Task: estimate the LDA result for Cs2Sn2Cl3Br3 in Cm.
Answer: density ρ 4.134 g/cc, mean nearest-neighbour (NN) spacing 2.965 Å, lattice parameter a 7.845 Å, b-axis lattice constant 7.845 Å, cell parameter along the c axis 11.09 Å and lattice parameter β (conventional cell) 90.01 °

Q: What does PBEsol give for GeMoS<sub>3</sub> in P2<sub>1</sub>/m, monoclinic?
A: The density ρ is 4.881 g/cc, the mean nearest-neighbour (NN) spacing is 2.393 Å, the lattice parameter a is 6.371 Å, the b-axis lattice constant is 3.293 Å, the cell parameter along the c axis is 8.876 Å and the lattice parameter β (conventional cell) is 104.6 °.

Q: What does PBE give for LuSc<sub>2</sub>LaO<sub>6</sub> in R32, rhombohedral?
A: The density ρ is 6.377 g/cc, the mean nearest-neighbour (NN) spacing is 2.127 Å, the lattice parameter a is 5.702 Å, the cell parameter along the c axis is 13.87 Å and the average Lu-site bond length (3 nearest neighbors) is 2.145 Å.

Q: What does r²SCAN give for GaAlS<sub>2</sub>Te in Imm2, orthorhombic?
A: The density ρ is 3.709 g/cc, the mean nearest-neighbour (NN) spacing is 2.344 Å, the lattice parameter a is 7.106 Å, the b-axis lattice constant is 7.130 Å, the cell parameter along the c axis is 10.19 Å and the average Al-site bond length (4 nearest neighbors) is 2.364 Å.

Task: estimate the PBE result for SnTa<sub>2</sub>Sr<sub>3</sub>O<sub>9</sub> in P4/mmm, tetragonal.
Answer: density ρ 7.134 g/cc, mean nearest-neighbour (NN) spacing 2.204 Å, lattice parameter a 4.082 Å, cell parameter along the c axis 12.40 Å and average Ta-site bond length (6 nearest neighbors) 2.037 Å

Q: What does PBEsol give for ordered AlP<sub>0.5</sub>As<sub>0.5</sub> in R3m, rhombohedral?
A: The density ρ is 3.064 g/cc and the mean nearest-neighbour (NN) spacing is 2.393 Å.

Q: What does r²SCAN give for BiPb2TaO6 in Pmm2?
A: The density ρ is 8.843 g/cc, the mean nearest-neighbour (NN) spacing is 2.087 Å, the lattice parameter a is 3.921 Å, the b-axis lattice constant is 7.962 Å, the cell parameter along the c axis is 5.415 Å and the average Bi-site bond length (6 nearest neighbors) is 2.430 Å.

Q: What does LDA give for Ga3AlP4 in Cm?
A: The density ρ is 3.779 g/cc, the mean nearest-neighbour (NN) spacing is 2.338 Å, the lattice parameter a is 14.20 Å, the b-axis lattice constant is 3.814 Å, the cell parameter along the c axis is 6.601 Å and the lattice parameter β (conventional cell) is 117.7 °.

Task: estimate the PBEsol result for Na4CaCS in P-6m2.
Answer: density ρ 1.947 g/cc, mean nearest-neighbour (NN) spacing 2.678 Å, lattice parameter a 4.491 Å, cell parameter along the c axis 8.598 Å and average Ca-site bond length (3 nearest neighbors) 2.593 Å

Task: estimate the PBEsol result for Cs2LiGaCl6 in P4/mmm.
Answer: density ρ 3.560 g/cc, mean nearest-neighbour (NN) spacing 2.603 Å, lattice parameter a 4.996 Å, cell parameter along the c axis 10.38 Å and first-shell ⟨d⟩ at the Cl site 2.446 Å

Task: estimate the PBE+D3(BJ) result for arsenious oxide in Pccn, orthorhombic.
Answer: density ρ 4.252 g/cc, mean nearest-neighbour (NN) spacing 1.858 Å, lattice parameter a 4.719 Å, b-axis lattice constant 12.56 Å, cell parameter along the c axis 5.216 Å and average As-site bond length (3 nearest neighbors) 1.860 Å
In experiments on As2O3 (octahedral, Fd-3m), the density is 3.85 g/cm³ (single crystal).

Task: estimate the PBE result for LuScO3 in Pnma.
Answer: density ρ 7.249 g/cc, mean nearest-neighbour (NN) spacing 2.122 Å, lattice parameter a 5.693 Å, b-axis lattice constant 7.999 Å, cell parameter along the c axis 5.390 Å and average Lu-site bond length (8 nearest neighbors) 2.477 Å